At the DD-PBE0 on HSE06 geometries level, substitutional carbon on the silicon site paired with a silicon vacancy in β-Si3N4 (charge 0, spin 1, about C1 symmetry, nucleus: N with 2 Si at 1.70 to 1.72 Å, with the most spin) (remark: the ground state is unsure) shows an isotropic hyperfine parameter A_iso of ¹⁴N of 20.9 MHz, an axial part b of the ¹⁴N hyperfine interaction (A∥ = a_iso + 2b) of 17.9 MHz, a ¹⁴N nuclear quadrupole coupling constant of 4.29 MHz and a spin density integrated over the atom's Voronoi cell of 0.760 electrons.
At the scalar-relativistic CCSD(T) level, the xenon–thallium neutral-atom pair in isolation (lowest state found, classical two-body scattering using the repulsive portion of V(R), COM collision energy) (remark: not checked against measurements) shows a diffusion cross section at 100 eV of 6.34 Å² and a diffusion cross section at 300 eV of 4.08 Å².